Calculated properties

## TiN(111), with a full layer of O in the places of the next N, and H on one O in three, C atom (in C8H27HfN4; bonded to 3 H and N; one of 8 alike) of reacted Hf(NMe2)4 (turned into C8H27HfN4 (with H3 from the slab, on O)), coverage 0.62 per nm²
r2SCAN ΔSCF on r2SCAN+rVV10 geometries results
remark: not checked against measurements; an idealized termination; other products may be lower; the hole is probably overscreened in this small cell
core-level C 1s binding-energy shift (relative to C bonded to 3 H and N in gaseous Hf(NMe2)4, a mean over 8 such atoms, after adding the adsorbate-free surface's work function): -0.11 eV
final-state (screening) part of the C 1s shift (relative to C bonded to 3 H and N in gaseous Hf(NMe2)4, a mean over 8 such atoms, after adding the adsorbate-free surface's work function): -1.55 eV

## amorphous mixed oxide of indium, gallium and zinc in the atomic proportions 2:3:1, O atom (bonded to 1 In, 2 Ga and 1 Zn at 1.88 to 2.54 Å), sample 7, generated by quenching, no defect introduced
HSE06 on r2SCAN geometries results
remark: such values missed their lab check; a learned potential made the glass
¹⁷O quadrupole coupling constant (C_Q): -2.18 MHz

## In-Zn-O in the amorphous phase (In:Zn at. ratio 1:2), O atom (bonded to 2 In and 2 Zn; 2.90 Å from the defect) at an O vacancy holding one H (charge -1; as H on metal; the missing O was bonded to 1 In and 3 Zn; nearest metals Zn at 1.9 Å, Zn at 2.1 Å, In at 2.3 Å, Zn at 2.4 Å and Zn at 2.8 Å)
HSE06 on r2SCAN geometries results
remark: such values missed their lab check; a learned potential made the glass; it may ionize in a larger cell; metals trap two of the electrons, and in HSE06 such forms are almost never as stable as charge +1
¹⁷O quadrupole coupling constant (C_Q): 2.48 MHz

## Ga-Zn-O in the amorphous phase (Ga:Zn at. ratio 1:2), Ga atom (bonded to 5 O; 3.61 Å from the defect) at interstitial H (charge -1; as a hydroxyl; nearest metals Zn at 2.4 Å, Zn at 2.6 Å, Zn at 2.6 Å, Zn at 2.6 Å and Zn at 2.7 Å)
LAK on r2SCAN geometries results
remark: such values missed their lab check; a learned potential made the glass; metals trap two of the electrons, and in HSE06 such forms are almost never as stable as charge +1; includes a lasting rearrangement of the glass
⁷¹Ga quadrupolar coupling constant C_Q: -7.7 MHz

## In-Zn-O in the amorphous phase (In:Zn at. ratio 2:1), In atom (bonded to 5 O; to 6 O without the defect; 2.36 Å from the defect) at an O vacancy (charge 0; the missing O was bonded to 3 In and 1 Zn; nearest metals In at 1.6 Å, In at 2.1 Å, In at 2.4 Å, Zn at 2.7 Å and In at 3.7 Å)
HSE06 on r2SCAN geometries results
remark: such values missed their lab check, which had only other elements; a learned potential made the glass; it may ionize in a larger cell
¹¹⁵In NMR quadrupolar coupling parameter C_Q: 238 MHz

## the reaction N2* → 2 N* on Si-terminated tetragonal WSi2(112) precovered with 14.5 Si per nm², 1.24 nm² cell
optB88-vdW//rev-vdW-DF2 results
remark: the same calculation in rev-vdW-DF2 missed its lab check on clean surfaces' barriers; the surface itself rearranges; the layer rearranges into a lower form than its reference; an adsorbed state may be short-lived; the barrier may be far too high, as the path may not begin at the reactant's lowest pose; the search may have missed a lower arrangement of the layer
activation energy (E$_a$) relative to the adsorbed reactant state: 0.93 eV

## Cl-terminated Ge(111) (one Cl per surface Ge atom), etch step (*Ge)3GeCl + F(g) → (*Ge)2GeClF + *Ge• (F• breaking the Ge-Ge back bond), supercell cross-section 1.25 nm²
r2SCAN+rVV10 results
dipole moment change Δμ$_z$ per cell (z pointing out of the surface, after minus before the step, any volatile product removed): -0.03 e Å

## alpha-Al$_2$O$_3$ (space group R$\bar{3}$c), $\mathrm{Ca_{Al}}$, charge +2, spin 3/2, about C3 symmetry, nucleus: Al with 6 O at 1.80 to 2.13 Å, 2.13 Å from the atom with the most spin, mean of 3 alike
DD-PBE0 on HSE06 geometries results
remark: the ground state is unsure; the isotropic part lacks core polarization
isotropic component of the aluminum-27 hyperfine interaction: -9.45 MHz
²⁷Al dipolar hyperfine coupling b (A$_∥$ = a$_{iso}$ + 2b): 0.28 MHz

## α-quartz SiO$_2$ (space group P3$_2$21), $\mathrm{B_{Si}}$-$\mathrm{Zr_{Si}}$ complex, most favourable atomic arrangement for each defect charge
DFT-r2SCAN results
remark: the supercell may bias an open shell's anisotropy; not checked against measurements
P$_{min}$ (q = 0), lowest principal value of the elastic dipole tensor P$_{ij}$ (P > 0 for expansion): -4.3 eV
middle principal value of the elastic dipole tensor P$_{ij}$ at q = 0 (positive = expands the crystal): 2.7 eV
elastic dipole tensor, max. principal value (q = 0, > 0 for expansion): 6.7 eV

## Al at the Si site in amorphous HfO$_2$ and amorphous SiO$_2$ between TiN(001) electrodes with 1.7 additional O per nm², 2.9 Å from the electrode's outer plane at interface 2 (with the amorphous SiO2), at a site bonded to 4 O, 8.6×10¹³ per cm²
LAK results
remark: one site in one model
electrons donated by the defect to the electrode (Bader): -0.39
Bader partial charge of Al: 2.59 e

## the transition state of the gas-phase protolysis SnClF + HF → SnF2 + HCl, singlet path
ωB97X-D3(BJ) results
forming H–Cl bond length: 1.41 Å
forming-bond H-Cl Mayer BO: 0.69

## AlN(10$\bar{1}$0) surface without adsorbates, reaction Ga(C2H5)3(g) → Ga(C2H5)2* + C2H5* (dissociative adsorption; Ga(C2H5)2 goes to the N atom and C2H5 to the Al atom) at two top atoms that face each other across a trough (bare Al and bare N), periodic surface cell, 1.23 nm²
r2SCAN+rVV10 results
remark: this method missed its lab check on barriers; a higher saddle may lie on the way
activation energy from the adsorbed state: 0.58 eV
apparent activation energy (TS relative to the separated reactants): -2.07 eV
reverse barrier: 0.30 eV